Simulation summary

Ti diffusion via vacancies in molybdenum phosphide (P-6m2, no. 187) (substitutional on the Mo site, paired with V_Mo) was studied in PBEsol on r²SCAN geometries (remark: the same calculation in r2SCAN missed its lab check; a structure wasn't relaxed in its final electronic state; a saddle isn't fully relaxed), where its activation energy of diffusion at a fixed vacancy concentration equals 4.14 eV.

Na diffusion via vacancies in Al1 Sc1 (Pm-3m, no. 221) (substitutional on the Al site, paired with V_Al) was studied in PBEsol on r²SCAN geometries (remark: the same calculation in r2SCAN missed its lab check; the whole cell distorts, so it may depend on the cell's size; an upper bound), where its activation energy of diffusion at a fixed vacancy concentration equals 2.74 eV.

Within r2SCAN meta-GGA, Si diffusion via vacancies in Al1 Os1 (Pm-3m, no. 221) (substitutional on the Al site, paired with V_Al) (remark: this method missed its lab check; an upper bound) is found to have an activation energy of diffusion at a fixed vacancy concentration of 3.90 eV.